Task: estimate the PBE+D3(BJ) result for Zn at the Ga position (next to 1 In and 3 Se) in InGa3Se3S (P3m1) (1/12 substitution) (remark: doubtful: the moment doesn't fit the electron count, so bands are partly filled on this k-mesh).
Answer: total magnetic moment per cell 0.554 Bohr magnetons and maximum local spin moment 0.020 Bohr magnetons

Task: estimate the PET-OMat-S (machine-learned potential) result for a neutral vacant Hf site in hafnium titanium nitride HfTiN2 (P4/mmm) (32-atom host supercell, chemical potentials taken from the elemental phases).
Answer: defect formation enthalpy ΔHf 3.11 eV

Q: What does DFT (PBE) give for the (110) facet of indium gallium nitride InGaN2 (I-42d) (t_film = 5.1 Å)?
A: The surface energy is 1.47 J/m^2.

Q: What does AM05 give for Pt2GeSi (Pmc21)?
A: The electronic density of states near the Fermi level (within about 0.4 eV) is 0.267 states/eV per atom.